TiN(100) (clean surface), N atom (bonded to N and 5 Ti of the surface) of adsorbed atomic N, 0.86 nm⁻² coverage by r2SCAN on r2SCAN+rVV10 geometries (remark: a bond of the surface opens) → Bader charge of N (ground state) -1.22 e, Bader charge of N (with the core hole, counting its charge) -1.12 e, adsorbate's gain of Bader electrons with the core hole (which overstates the charge transfer) 0.91